GGA-PBE predicts that CoNi2Sn2S2 (C2/m) (remark: doubtful: it includes the strain energy of another functional's geometry) has an alloy formation enthalpy from the R-3m parent compounds Ni3Sn2S2 and Co3Sn2S2 of 14.72 meV/atom.